Computed values

* otherwise clean Si(001)-2×1, with one C atom just under the site, reaction Cl* + H* → HCl(g) (recombinative desorption) at neighbouring atoms of two dimers in one row (Si-Cl and Si-H), 2.36 nm² cell: r2SCAN+rVV10 (remark: this method missed its lab check on barriers; a bare dimer is flat rather than buckled in some state; a state with two lone dangling bonds may have a lower, spin-polarized form) activation energy 2.84 eV, Ea,overall incl. desorption (largest energy increase from any state to a later one) 3.15 eV
* near-interface Si dangling-bond defect backed by one Si and two O in SiO2 on Si(110), 1.4 Å into the a-SiO2 from interface 1: TASK (remark: one site in one model; the same calculation in HSE06 missed its lab check) thermodynamic transition level ε(+1/0) relative to the Si valence band maximum 0.24 eV
* a-SiO2 slab with 4.1 surface OH per nm², (cyclopentadienyl)tris(dimethylamido)hafnium adsorbed on a full inhibitor layer of 1,2,4-triazole (bound by triazole + OH* → C2H2N3* + H2O; 3.4 per nm²), less one molecule per cell,, 1.45 nm² of surface per supercell: r2SCAN+rVV10 (remark: one patch of a glass that a learned potential made; the slab has a lower form) shortest distance from the molecule's Hf to an inhibitor's H 3.18 Å, vertical position of the precursor's Hf atom relative to the topmost non-hydrogen atom of the unperturbed layer, positive above 1.7 Å, Bader net charge of the adsorbate 0.04 e
* bare TiN(100), reaction MoF6 → MoF5* + F* at a full inhibitor layer of 3-hexyne (bound by hexyne → C6H9* + ½ H2; 2.8 per nm²), 1.78 nm² cell, gas at 10 Pa: transition-state theory on r2SCAN+rVV10 (remark: not checked against measurements; its electronic state is in doubt; no saddle was found; the products lie above the transition state; with estimated vibrations) log10(r_fwd / s⁻¹) per site at 400 °C, reverse reaction neglected 4.1